Calculated properties

## Ta4Mn5NbNi2 (C2/m)
r²SCAN results
average distance from Nb to its 6 nearest neighbors: 2.432 angstrom
average distance from Mn to its 6 nearest neighbors: 2.408 angstrom